Calculated properties

PET-OMat-S (machine-learned potential) gives the Ba-La-Zr compound BaLa2Zr (#187) a lowest Γ-point phonon frequency excluding acoustic modes (imaginary reported as negative) of 24.71 cm^-1.

Tersoff (force field) predicts that SiGe7 (#215) has a lowest Γ-point phonon frequency excluding acoustic modes (imaginary reported as negative) of 156.7 cm^-1.

MACE-MPA-0 (machine-learned potential) predicts that TlYGe2N4 (I-4) has a lowest Γ-point phonon frequency excluding acoustic modes (imaginary reported as negative) of 76.97 cm^-1.

PET-MAD-S 1.6 (machine-learned potential) predicts that a two-dimensional structure of GeTe has a lowest Γ-point phonon frequency excluding acoustic modes (imaginary reported as negative) of 59.45 cm^-1.

PET-OMat-S (machine-learned potential) gives purple plague (AuAl2) (Fm-3m) (+1.5% uniaxial strain along [001], other dimensions held) a lowest Γ-point phonon frequency excluding acoustic modes (imaginary reported as negative) of 192.6 cm^-1.

DFT-PBE gives NiCuAl2 (P4/mmm) (+2% biaxial strain in the (001) plane, other dimensions held) a lowest Γ-point phonon frequency excluding acoustic modes (imaginary reported as negative) of 132.2 cm^-1.

DFT-PBEsol predicts that TiTa2Al9 (Fmmm) (+1.5% biaxial strain in the (001) plane) has a lowest Γ-point phonon frequency excluding acoustic modes (imaginary reported as negative) of 96.05 cm^-1.

PBEsol+D3 predicts that zinc-blende InAs (-4.5% biaxial strain in the (001) plane, other dimensions held) has a lowest Γ-point phonon frequency excluding acoustic modes (imaginary reported as negative) of 244.2 cm^-1.